Calculated properties

We ran r2SCAN+rVV10 with HSE06 band edges on Zn on Cd's site in Cd3ZnTe4 (space group I-42m) (site 4d at 0 0.5 0.25, in the growth that favours it most) and found that its formation energy with the Fermi level at midgap is 0.04 eV.
We ran r2SCAN with HSE06 band edges on Zr-site Al in cubic zirconium(IV) nitride (in equilibrium with the phases into which the crystal would decompose) and found that its formation energy with the Fermi level at midgap is 2.41 eV.
When Se-site F in ordered Sr0.5Ca0.5Te0.5Se0.5 (space group No. 160) (in the growth that favours it most) is calculated with r2SCAN+rVV10 with HSE06 band edges, the formation energy with the Fermi level at midgap is 0.35 eV.
We ran r2SCAN with HSE06 band edges on an Y-on-Ga antisite defect in GaY3S6 (space group No. 36) (in the growth that favours it most) and found that its formation energy with the Fermi level at midgap is 1.43 eV.